Simulation summary

Compound	Space group	Method	Magnetic moment [μB per atom]
Sr4Fe4O11	Pmmm	r2SCAN	0.00